Simulation summary

F on O's site in amorphous Ga-Zn oxide (Ga:Zn = 5:1), at an O site originally bonded to Ga at 1.83 Å, Ga at 1.84 Å, Ga at 1.92 Å | DD-PBE0 (remark: a learned potential made the glass; not checked against measurements; one site in one model) | incorporation energy of ½F<sub>2</sub> into the O vacancy (initial charge 0, final charge +1, Fermi energy at the CBM, negative if exothermic): -1.97 eV | incorporation energy of ½F<sub>2</sub> into the O vacancy (initial charge +2, final charge +1, Fermi energy at the CBM, negative if exothermic): -5.62 eV
formation of BH* and hfac* from BHOC(CF<sub>3</sub>)(CHC(CF<sub>3</sub>)(O))* on the (0001) facet of Ru, hfac: hexafluoroacetylacetonate | harmonic transition-state theory on RPBE//rev-vdW-DF2 | log10 of the forward rate constant in s⁻¹ at 200 °C: 0.1 | log10 of the forward rate constant in s⁻¹ at 300 °C: 2.3 | log10 of the forward rate constant in s⁻¹ at 400 °C: 3.9 | log10 of the site-normalized backward rate constant in s⁻¹ at unit coverages, 300 °C: 6.5
ScCu<sub>2</sub>Si<sub>2</sub> in I4/mmm, single-crystalline, (110) top surface, in-plane current with I ⟂ [1-10], specularity parameter p = 0 at all surfaces | r²SCAN + a Boltzmann size-effect model (remark: not checked against measurements; its bulk resistivity comes from a calculation that missed its lab check) | thin-film resistivity at 295 K and 5 nm thickness: 27.9 μΩ-cm | thin-film resistivity at 295 K and 10 nm thickness: 19.7 μΩ-cm | thin-film resistivity at 295 K and 20 nm thickness: 15.1 μΩ-cm
Zn and Zr co-doped wurtzite AlN (8.33% and 8.33% of cation sites, respectively), (0001) growth plane, 0% biaxial strain, disorder represented by a single quasi-random Al<sub>40</sub>Zn<sub>4</sub>Zr<sub>4</sub>N<sub>48</sub> supercell | LDA (remark: not checked against measurements) | lattice parameter a: 3.147 Å | lattice parameter c: 4.974 Å
amorphous In-Ga-Zn oxide (In:Ga:Zn = 1:2:1), O atom (bonded to 2 In and 1 Zn; 3.04 Å from the defect) at an O vacancy (charge 0; the missing O was bonded to 1 Ga and 3 Zn; nearest metals Zn at 1.5 Å, Zn at 1.6 Å, Zn at 1.6 Å, Ga at 2.7 Å and In at 3.5 Å) | r2SCAN (remark: not checked against measurements; a learned potential made the glass; with the core hole its sign may differ) | initial-state O 1s core-level shift (CLS) from the mean O binding energy in the defect-free film: -0.12 eV | O 1s binding energy shift without final-state effects, relative to the same atom in the absence of the defect: -0.08 eV
pair of neutral F and Cr atoms in vacuum, energetically lowest electronic state obtained | scalar-relativistic r²SCAN | ε<sub>HOMO</sub>(R = 1.5 Å): -4.54 eV
free-standing (-101) slab of monoclinic (P21/c) Hf<sub>0.5</sub>Zr<sub>0.5</sub>O<sub>2</sub> with 8 cation layers, Hf and Zr occupying alternate planes, -1.5% equibiaxial strain, adsorbate-free | HSE06 on r²SCAN+rVV10 geometries (remark: this method missed its lab check; the k-mesh can miss a band edge) | depth of the bulk valence band maximum below the average of the two surface vacuum levels: 7.51 eV
the reaction N2H4* → NH2NH* + H* on Rh(211) | rev-vdW-DF2 (remark: this method missed its lab check) | E<sub>TS</sub> − E<sub>IS</sub>, with the adsorbed reactant as initial state: 0.73 eV | transition-state energy referenced to the vapor-phase reactant: -1.06 eV
elemental tantalum in Im-3m, Ta vacancy migration, matrix self-diffusion | RPBE on r²SCAN geometries | activation energy of diffusion with equilibrium vacancies: 3.66 eV
amorphous InGaZnO_x (In/Ga/Zn molar ratio 1/1/2), Zn atom (bonded to 4 O; 3.84 Å from the defect) at interstitial H (charge -1; as H on metal; nearest metals Zn at 1.5 Å, In at 2.0 Å, In at 3.3 Å, Zn at 3.6 Å and In at 3.7 Å) | r2SCAN (remark: such values missed their lab check; a learned potential made the glass; usually not the lowest form at this charge; includes a lasting rearrangement of the glass) | C_Q(⁶⁷Zn): 19.2 MHz | η (EFG): 0.54
aluminium in Fm-3m, A step (close-packed, with a square microfacet) on the (111) surface, vicinal model: unreconstructed (335), single-height steps, terrace width = 9.0 Å | PBEsol (remark: such dipoles came out smaller than the few measured ones) | step dipole moment per repeat unit (positive when it reduces the work function): -0.061 D
bare a-HfO<sub>2</sub>, etch step F2(g) → 2 F (together on 1 Hf) (F2 breaking its F-F bond), 1.19 nm^2 surface supercell | r²SCAN+rVV10 (remark: not checked against measurements; one patch of a glass that a learned potential made) | energy of the product relative to the separated reactants: -3.97 eV
the gas-phase reaction SiH2Cl2 + HF → SiH2FCl + HCl | transition-state theory on ωB97M-V//PBE0-D3(BJ) (remark: not checked against measurements; the barrier from the reactants' complex may be much higher) | log10 of the pseudo-first-order rate coefficient (s⁻¹) at 200 °C under 100 Pa of the co-reactant: -7.9 | log10 of the pseudo-first-order rate coefficient (s⁻¹) at 300 °C under 100 Pa of the co-reactant: -6.0 | log10 of the pseudo-first-order rate coefficient (s⁻¹) at 400 °C under 100 Pa of the co-reactant: -4.6
the gas-phase dissociative electron attachment e⁻ + HfCp(OH)3 → Hf(OH)3 + Cp⁻ | B2GP-PLYP-D3(BJ)//ωB97X-D3(BJ) (remark: not checked against measurements) | thermodynamic threshold energy at 0 K: 2.41 eV
an isolated pair of neutral He and Ir atoms, lowest electronic state found, relative to the separate atoms | scalar-relativistic r²SCAN (remark: not checked against measurements) | interatomic potential at 0.1 Å: 9432.0 eV | interatomic potential at 0.125 Å: 6434.5 eV | interatomic potential at 0.15 Å: 4584.9 eV | interatomic potential at 0.2 Å: 2535.3 eV | interatomic potential at 0.25 Å: 1543.5 eV | interatomic potential at 0.3 Å: 1011.8 eV
the reaction Co(CH3NC(CH2)NCH3)* → Co* + CH3NC(CH2)NCH3* on Si-terminated CoSi2(111) | harmonic transition-state theory on r²SCAN+rVV10//rev-vdW-DF2 (remark: the same calculation in rev-vdW-DF2 missed its lab check on barriers; no saddle was found on the path) | log10 of the forward rate constant in s⁻¹ at 200 °C: 12.5 | log10 of the forward rate constant in s⁻¹ at 300 °C: 12.7 | log10 of the forward rate constant in s⁻¹ at 400 °C: 12.8 | log10 of the site-normalized backward rate constant in s⁻¹ at unit coverages, 300 °C: 8.0